1. NaCrF4 (space group P21/c): r2SCAN+U hole effective mass along [100] 8.2 m_0
2. CaCuVTe3 (space group P21/m): r2SCAN+rVV10 ρλ along the worst axis 98.6 ×10⁻¹⁶ Ω m², transport spin polarization 56 %
3. orthorhombic LuFeO3 (space group Pnma): r2SCAN+U dE_g/dP -1.9 meV/GPa, calculated band gap volume deformation potential 0.36 eV, calculated hydrostatic deformation potential of the lowest direct gap (dE/d ln V) 0.36 eV, slope of ln(magnetic moment) vs. ln(volume) 0.12, bulk modulus −V(∂P/∂V) 196 GPa
4. CaEu(OH)2Cl2 (space group P3m1): r²SCAN number of electrons in occupied 5d states per Eu atom 0.9, normalized first moment of the occupied Eu 5d projected density of states about the VBM -6.26 eV, number of electrons in occupied 4f states per Eu atom 6.9, normalized first moment of the occupied Eu 4f projected density of states about the VBM -0.19 eV, number of electrons in occupied 2p states per O atom 5.1, normalized first moment of the occupied O 2p projected density of states about the VBM -6.39 eV